First-principles data

As hopping along Ge(for Si³⁺)-O-Si⁴⁺ at a Si(111)/SiO2 interface, model A (across 25: Si-O-Si 142°) at -8.0% strain
functional: PET-MAD (a learned potential)
formation energy with the atom's chemical potential taken in crystalline Si: 2.81 eV
energy change ΔE of the diffusion jump: 1.33 eV

interfacial N hop in entry 21 (rough Si(001)/SiO₂, path Si(0)-Si(+2)-O, r(Si-Si) = 2.34 Å, θ(Si-O-Si) = 141°)
functional: PET-MAD (a learned potential)
formation energy with the atom's chemical potential taken in crystalline Si: -1.79 eV
migration barrier Em: 4.78 eV